gas-phase reaction HfMe4 + H2S → HfMe3(SH) + CH4 / ωB97M-V//PBE0-D3(BJ) (remark: not checked against measurements; the barrier from the reactants' complex may be much higher) / enthalpy of activation at 298 K (one step, relative to separated reactants): 26.6 kJ/mol / Δ‡G (one step, 298 K, 1 bar, from separated reactants): 69 kJ/mol / Δ‡G (one step, 500 K, 1 bar, from separated reactants): 97 kJ/mol / Δ‡G (one step, 700 K, 1 bar, from separated reactants): 124 kJ/mol